DFT results

r2SCAN+rVV10 run on Bi₃SbTe₆ (R-3m, No. 166) finished: electron effective mass in the ab plane = 0.13 mₑ, conduction-band effective mass along c = 0.58 mₑ
r2SCAN+U run on VP4O12 (C2/c) finished: electron effective mass along a = 43 mₑ
r2SCAN+rVV10 run on C₂₂H₄₂N₄NiO₆ (P-1, No. 2) finished: conduction-band effective mass along the [110] axis = 5.9 mₑ
DFT-r2SCAN run on Hg₅O₄Br₂ (Ibam, No. 72) finished: electron effective mass along a = 0.22 mₑ, conduction-band effective mass along c = 0.23 mₑ, electron effective mass along b = 0.29 mₑ